DFT results

Task: estimate the r²SCAN result for Ge$_2$HfTa$_2$Yb in P4mm, no. 99.
Answer: formation energy -0.5 eV per atom